Simulation summary

Q: What does HSE06 give for BeB2CN4 [I-42m]?
A: The atomic volume is 5.9 Å3/atom.

Q: What does r2SCAN+rVV10, for the best-conducting or the mean polarisation give for Sc3In2Te6 [C2/m] (remark: above a zero of ε1 at 0.58 eV that is too damped to count)?
A: The ħω_p of the lowest plasmon (most conductive polarisation or polarisation average) is 15.21 eV.

Task: estimate the perturbation theory (r2SCAN) result for CsKIn2Sb8 [C2].
Answer: clamped-ion permittivity ε_∞ used for AMSET transport calculations 10.8

Task: estimate the r2SCAN result for K3ReN3 [P6_3/m].
Answer: density ρ 3.51 g/cm3, E_hull (compound itself excluded from the hull) 277 meV atom⁻¹ and atomization energy per atom 3.66 eV/atom

Q: What does r2SCAN give for cubic perovskite SrTaO3 [Pm-3m]?
A: The lowest plasma energy ħω_p over all polarisations is 5.01 eV, the ω_p,mid/ω_p,max (principal values) is 1, the flat-surface solar absorptance is 35 %, the T_vis (daylight, 10 nm thick film) is 85 %, the plasmonic quality factor −ε_1/ε_2 at 633 nm is 3.36 and the optical reflectivity at a wavelength of 633 nm is 75 %.

Task: estimate the r2SCAN result for the HfZrO4(100) surface [Cmmm].
Answer: γ_surf 1.19 J/m2

Task: estimate the r2SCAN result for GdAl2 [Fd-3m].
Answer: atomic volume 20.4 Å3/atom

Task: estimate the HSE06, of the electrons alone, at long wavelengths result for NbSb3O7 [P-1].
Answer: linear birefringence 0.137 and refraction index 2.171

Q: What does r2SCAN give for Sr2AlSn3 [R3m]?
A: The ω_log (r2SCAN) is 12.2 meV and the λ⟨ω²⟩ (r2SCAN) is 79 meV².

Task: estimate the r2SCAN result for MgCd2As2 [I41/acd].
Answer: density ρ 5.29 g/cm3, E_hull (compound itself excluded from the hull) 2 meV atom⁻¹ and atomization energy per atom 2.30 eV/atom

Q: What does r2SCAN+rVV10 give for Bi2O2(TeO3) [Cmce]?
A: The magnetic moment per atom is 0.00 μB/atom.

Task: estimate the r2SCAN result for Sm4TaN5 [C2/m].
Answer: lowest plasma energy ħω_p over all polarisations 4.32 eV, ω_p,mid/ω_p,max (principal values) 0.95, flat-surface solar absorptance 49 %, T_vis (daylight, 200 nm thick film) 10 %, plasmonic quality factor −ε_1/ε_2 at 555 nm 0.00 and optical reflectivity at a wavelength of 555 nm 10 %